Within DFT (LDA), cubic Y₃ScS₄ (#221) (remark: doubtful: it includes the strain energy of another functional's geometry) is found to have a ΔE_mix vs. Fm3̄m ScS and Fm3̄m YS of 30.82 meV/atom. Within RPA@r2SCAN, YScS2 (P4/mmm) is found to have a ΔE_mix vs. Fm3̄m ScS and Fm3̄m YS of 38.11 meV/atom.